First-principles data

Crystal	Symmetry	Case	Method	Remark	Formation energy [eV]
monoclinic GeSi2N4	Pm	neutral missing Ge atom (v_Ge) (site 1 of 2), 42-atom supercell, elemental reference states	r²SCAN	doubtful: it includes the strain energy of another functional's geometry	9.56
tetragonal HfTaNbC3	I4mm	neutral missing Nb atom (v_Nb), 30-atom supercell, elemental reference states	PET-OMat-S (machine-learned potential)	-	4.64
orthorhombic GaAlNP	Pmm2	neutral missing Al atom (v_Al), 32-atom supercell, elemental reference states	PET-OMAD-S (machine-learned potential)	-	3.72
monoclinic Sn2Si3Ge5	Cm	neutral Si-on-Sn antisite (Si_Sn) (next to 4 Ge), 30-atom supercell, elemental reference states	GGA-PBE	-	-0.24
CsCl-type MgTl	-	neutral Tl interstitial (Tl_i), supercell size: 32 atoms, chemical potential limit: Tl-rich	r²SCAN	doubtful: it includes the strain energy of another functional's geometry	2.39
rhombohedral GaAlSb2	R3m	neutral Ga-on-Al antisite (Ga_Al), 28-atom supercell, elemental reference states	PBE+D3(BJ)	doubtful: it includes the strain energy of another functional's geometry	-0.04
B3 AlAs	-	neutral Al interstitial (Al_i), supercell size: 32 atoms, chemical potential limit: As-rich	MACE-MPA-0 (machine-learned potential)	-	2.88
tetragonal MgZnO2	P-4m2	neutral missing Mg atom (v_Mg), 32-atom supercell, elemental reference states	optB88-vdW	doubtful: it includes the strain energy of another functional's geometry	8.93
hexagonal Ge3Si3N8	P-6	neutral Ge interstitial (Ge_i), 28-atom supercell, elemental reference states	PET-OMat-S (machine-learned potential)	-	4.87
Ta3NbSi4C8	P3m1	neutral Nb-on-Si antisite (site 2 of 4), 48-atom cell, from the pure elements	r²SCAN	doubtful: it includes the strain energy of another functional's geometry	0.37
In2Ga5As7	P1	neutral As vacancy (site 2 of 7), 28-atom cell, from the pure elements	GGA-PBE	doubtful	2.66
orthorhombic Al3PAs2	Imm2	neutral missing Al atom (v_Al) (next to 2 As and 2 P), 30-atom supercell, elemental reference states	PBE+D3	doubtful: it includes the strain energy of another functional's geometry	4.69
trigonal TiSn2S3Se3	P3m1	neutral missing Se atom (v_Se) (site 3 of 3), 36-atom supercell, elemental reference states	MACE-MPA-0 (machine-learned potential)	doubtful: it includes the strain energy of another functional's geometry	1.08
orthorhombic Hf3ZrO8	Pmm2	neutral missing Hf atom (v_Hf) (site 1 of 2), 24-atom supercell, elemental reference states	GGA-PBE	doubtful: it includes the strain energy of another functional's geometry	15.98
RuNi2Si6	Immm	neutral Ru interstitial, 36-atom cell, from the pure elements	PET-OMat-S (machine-learned potential)	-	-0.83
monoclinic Sb4SSe3I4	Pm	neutral Se-on-I antisite (Se_I) (site 3 of 4), 24-atom supercell, elemental reference states	PBE+D3(BJ)	-	1.67
HfNbN2	P3m1	neutral Nb vacancy, 36-atom cell, from the pure elements	GGA-PBE	-	2.74
WMoSe2S2	P-6m2	neutral W-on-Se antisite, 24-atom cell, from the pure elements	MACE-MPA-0 (machine-learned potential)	doubtful: it includes the strain energy of another functional's geometry	4.63
monoclinic KO3Cl	P21/m	neutral K vacancy, 40-atom cell, from the pure elements	PBE+rVV10L	doubtful: it includes the strain energy of another functional's geometry	5.55
Nb2InC MAX phase	P6_3/mmc	neutral missing In atom (v_In), 32-atom supercell, elemental reference states	r²SCAN	doubtful: it includes the strain energy of another functional's geometry	2.23
monoclinic In4Al2As5Sb	Cm	neutral Sb-on-As antisite (Sb_As) (site 4 of 5), 36-atom supercell, elemental reference states	revPBE	doubtful: it includes the strain energy of another functional's geometry	0.84
TiTaSi4	P21/m	neutral Ti vacancy, 24-atom cell, from the pure elements	r²SCAN	-	1.98
Ga2Al2N3P	Cm	neutral N vacancy (site 3 of 3), 32-atom cell, from the pure elements	PET-MAD-S 1.6 (machine-learned potential)	-	3.81
orthorhombic Mg3ZnF8	Pmmm	neutral missing F atom (v_F) (site 2 of 4), 36-atom supercell, elemental reference states	GGA-PBE	-	5.54